DFT results

When HfO2 [C2/m] is calculated with BLYP, the computed band-gap energy is 4.5 eV. As measured, HfO2 (phase not stated) has a band gap of 6.0 eV (gate oxide).

We ran HISS on PtSn2S3Se3 [No. 156] (+2.4% uniaxial strain along [0001], other dimensions held) and found that its computed band-gap energy is 1.2 eV.